compound	symmetry	theory	avg. Bader charge (Na) [e]	avg. Bader charge (Mn) [e]	avg. Bader charge (Cr) [e]	avg. Bader charge (Se) [e]
Cr2MnNa2Se6	C2/m	r2SCAN	0.86	1.21	1.28	-0.91